Simulation summary

According to r2SCAN meta-GGA, Ge5Si11 (P1) has a shear modulus G of 65.3 GPa, an E-modulus of 158 GPa, a negative ratio of transverse to axial strain of 0.21, a theoretical density of 3.34 g/cm³, a bulk modulus of elasticity of 89.2 GPa and an elastic anisotropy (universal index) of 0.25.